Calculated properties

Calculations on Cl3 Cr1 Na1 (space group Cc, #9) with r2SCAN+rVV10 yield a ΔE<sub>f</sub> of -1.70 eV per atom. With DFT (PBE), we obtain for Ag<sub>4</sub>SiO<sub>4</sub> (silver orthosilicate) (space group P4<sub>2</sub>/n, #86) a ΔE<sub>f</sub> of -0.96 eV per atom. Calculations on La3 N7 W2 (space group I4/mmm, #139) with r2SCAN meta-GGA yield a ΔE<sub>f</sub> of -1.26 eV per atom. Calculations on Fe3WN4 (space group Pm-3m) with r2SCAN meta-GGA yield a ΔE<sub>f</sub> of -0.08 eV per atom. Calculations on F3 H4 N1 O1 Ti1 (space group Pma2, #28) with r2SCAN+rVV10 yield a ΔE<sub>f</sub> of -2.02 eV per atom. With r2SCAN+rVV10, we obtain for Cl3 H1 O3 S2 (space group P1, #1) a ΔE<sub>f</sub> of -0.62 eV per atom. Calculations on Ca1 Cu1 Sb1 (space group P6<sub>3</sub>/mmc, #194) with r2SCAN meta-GGA yield a ΔE<sub>f</sub> of -0.79 eV per atom. Calculations on F8 Pd1 Sn1 (space group I4/mmm, #139) with r2SCAN+rVV10 yield a ΔE<sub>f</sub> of -1.85 eV per atom. Calculations on Ca1 H5 La1 (space group P4/mmm, #123) with r2SCAN meta-GGA yield a ΔE<sub>f</sub> of -0.68 eV per atom. Calculations on Hf1 Ni1 S2 (space group P2<sub>1</sub>/m, #11) with r2SCAN meta-GGA yield a ΔE<sub>f</sub> of -1.29 eV per atom. Calculations on SrLaAlO<sub>4</sub> (strontium lanthanum aluminate) (space group I4mm, #107) with r2SCAN meta-GGA yield a ΔE<sub>f</sub> of -3.44 eV per atom. Calculations on Ba3 Ni1 O5 (space group I4/mcm, #140) with r2SCAN meta-GGA yield a ΔE<sub>f</sub> of -2.24 eV per atom. Calculations on CsIrF6 (space group I-4m2) with r2SCAN meta-GGA yield a ΔE<sub>f</sub> of -2.13 eV per atom. With r2SCAN meta-GGA, we obtain for Be1 Mn1 Pt1 (space group Cmcm, #63) a ΔE<sub>f</sub> of -0.64 eV per atom. Calculations on RuOs8Pd (space group P3m1) (no spin) with r2SCAN meta-GGA yield a ΔE<sub>f</sub> of 0.03 eV per atom. With r2SCAN meta-GGA, we obtain for B4 H1 Ni1 V4 (space group Imm2, #44) a ΔE<sub>f</sub> of -0.69 eV per atom. Calculations on Rb2 Te5 (space group C2/m, #12) with r2SCAN+rVV10 yield a ΔE<sub>f</sub> of -0.64 eV per atom. Calculations on Ba1 Bi2 O6 (space group P-31m, #162) with r2SCAN meta-GGA yield a ΔE<sub>f</sub> of -1.50 eV per atom. Calculations on Hg1 Se2 Sr1 (space group Pnma, #62) with r2SCAN+rVV10 yield a ΔE<sub>f</sub> of -1.28 eV per atom. With r2SCAN+rVV10, we obtain for Al(OH)3 (space group P31m) a ΔE<sub>f</sub> of -1.87 eV per atom. In the lab, Al(OH)3 (gibbsite, P21/c) shows a formation enthalpy of -1288.7 kJ/mol (298 K). Calculations on Cu1 Pd3 Zn2 (space group P4/mmm, #123) with r2SCAN meta-GGA yield a ΔE<sub>f</sub> of -0.47 eV per atom. With DFT (PBE), we obtain for Nb1 Ni1 P2 (space group Pnma, #62) a ΔE<sub>f</sub> of -0.77 eV per atom. With r2SCAN+rVV10, we obtain for NbOF3 (space group C2) a ΔE<sub>f</sub> of -3.23 eV per atom. Calculations on Ra2ZrTiO6 (space group Amm2) with r2SCANh yield a ΔE<sub>f</sub> of -3.43 eV per atom.